First-principles data

compound, symmetry, system, method, remark, result
ZnLaCa (100), I4mm, slab thickness = 9.0 Å, r²SCAN, -, density of states within about 0.2 eV of the Fermi level 1.117 states/eV per atom
PtTi2, I4/mmm, -, PBEsol, -, density of states within about 0.2 eV of the Fermi level 0.602 states/eV per atom; mean Fermi velocity 4.672 10⁵ m/s; shear modulus (Hill average) 79.19 GPa; Young's modulus (Hill average) 206.7 GPa; elastic constant C11 259.5 GPa; elastic constant C12 145.1 GPa
Ni5Pd2Co2 (100), C2/m, slab thickness = 15.4 Å, r²SCAN, -, density of states within about 0.2 eV of the Fermi level 0.909 states/eV per atom; spin polarisation near the Fermi level -71.96 %; largest spin moment on one atom 2.200 μB
SbSe2, P-3m1, -, HSE06+D3(BJ), -, density of states within about 0.2 eV of the Fermi level 0.459 states/eV per atom; mean Fermi velocity 5.465 10⁵ m/s
BaAu3Ge, -, "(100) film, about 12 Å thick (on the ordered crystal's own axes), with Ag for the outermost Au", vdW-DF2, -, density of states within about 0.2 eV of the Fermi level 0.512 states/eV per atom
CoMn (100), Pmma, slab thickness = 7.8 Å, LDA, -, density of states within about 0.2 eV of the Fermi level 1.437 states/eV per atom
Pt3GeBi5, P31m, -, HSE12, doubtful, density of states within about 0.2 eV of the Fermi level 0.411 states/eV per atom
VNiGa, P63/mmc, -, PBEsol, -, density of states within about 0.2 eV of the Fermi level 1.018 states/eV per atom
Zn2ZrSc (110), P4/mmm, slab thickness = 6.9 Å, r2SCAN+SOC, -, density of states within about 0.2 eV of the Fermi level 1.047 states/eV per atom
CuGd, -, "thin film exposing the (110) face, ~12 Å thick, outermost Cu replaced by Ag", r²SCAN, -, density of states within about 0.2 eV of the Fermi level 1.001 states/eV per atom; spin polarisation near the Fermi level 18.23 %; largest spin moment on one atom 7.330 μB
MoNb2Ge6, C222, -, r²SCAN, -, density of states within about 0.2 eV of the Fermi level 0.308 states/eV per atom
Al3AgTi2 (010), Cmmm, slab thickness = 6.2 Å, PBEsol, -, density of states within about 0.2 eV of the Fermi level 1.017 states/eV per atom
Ta4IrCo, P4/mcc, "(101) surface, 5.9 Å film", PBEsol, -, density of states within about 0.2 eV of the Fermi level 1.120 states/eV per atom
Pt3Ir (100), P4/nmm, slab thickness = 4.1 Å, r²SCAN, -, density of states within about 0.2 eV of the Fermi level 1.997 states/eV per atom
AlPd2 (100), I4/mmm, slab thickness = 13.2 Å, HISS, doubtful, density of states within about 0.2 eV of the Fermi level 0.336 states/eV per atom
InAuYb, P-62m, -, PBEsol, doubtful, density of states within about 0.2 eV of the Fermi level 1.802 states/eV per atom